Simulation summary

## MgZn3STe3 (Pm, monoclinic)
GGA-PBEsol results
elastic Debye temperature θ_D: 230.4 K

## HfNb2MoC4 (P2/m, monoclinic)
GGA-PBEsol results
elastic Debye temperature θ_D: 697.2 K

## TiNiPd2 (P4/mmm, tetragonal)
HSE06 results
elastic Debye temperature θ_D: 441.2 K

## NaTl2InBr4 (P2/m, monoclinic)
GGA-PBEsol results
elastic Debye temperature θ_D: 122.5 K

## MgY2HfO6 (R-3, rhombohedral)
HSEsol results
elastic Debye temperature θ_D: 487.3 K

## Sr3Y2Ag2O5Se2 (I4/mmm)
GGA-PBEsol results
elastic Debye temperature θ_D: 288.0 K

## YPtP2 (I-4m2)
GGA-PBEsol results
elastic Debye temperature θ_D: 367.4 K

## Au2CaSnSe2Te2 (C2, monoclinic)
GGA-PBEsol results
elastic Debye temperature θ_D: 122.4 K

## VNb5N3 (Cm, monoclinic)
GGA-PBEsol results
elastic Debye temperature θ_D: 583.1 K

## W3Fe (Fm-3m, cubic)
GGA-PBEsol results
remark: not the ground state
elastic Debye temperature θ_D: 356.2 K

## Mg2Sn2P3Sb (C2, monoclinic)
SevenNet-0 (machine-learned potential) results
elastic Debye temperature θ_D: 229.4 K

## LaGaOSe2 (Pbcm, orthorhombic)
GGA-PBEsol results
elastic Debye temperature θ_D: 300.7 K

## Y2SSeH2 (P-3m1, trigonal)
GGA-PBEsol results
elastic Debye temperature θ_D: 492.4 K

## BaMn2PbGe (Cmcm, orthorhombic)
MACE-MPA-0 (machine-learned potential) results
remark: not the ground state
elastic Debye temperature θ_D: 207.9 K

## NaRhS2 (P-3m1, trigonal)
GGA-PBEsol results
elastic Debye temperature θ_D: 367.4 K

## Ti2VBi (P4/mmm, tetragonal)
GGA-PBEsol results
elastic Debye temperature θ_D: 322.8 K

## Hf2ZrRh (P4/mmm, tetragonal)
GGA-PBEsol results
elastic Debye temperature θ_D: 267.7 K

## Hg3Zn5S7Se (P3m1, trigonal)
GGA-PBEsol results
elastic Debye temperature θ_D: 242.8 K

## Mg3Be3Se4Te2 (P3m1, trigonal)
GGA-PBEsol results
elastic Debye temperature θ_D: 272.3 K

## In3GaP2Sb2 (Cm, monoclinic)
MACE-MPA-0 (machine-learned potential) results
elastic Debye temperature θ_D: 225.0 K

## SnGe2C (R3m, rhombohedral)
GGA-PBEsol results
elastic Debye temperature θ_D: 378.7 K

## K2LuTlI6 (R3, rhombohedral)
GGA-PBEsol results
elastic Debye temperature θ_D: 86.49 K

## Sr3Ga2SnPb (Imm2, orthorhombic)
GGA-PBEsol results
elastic Debye temperature θ_D: 224.1 K

## Na2SrPbI6 (R3, rhombohedral)
GGA-PBEsol results
elastic Debye temperature θ_D: 102.8 K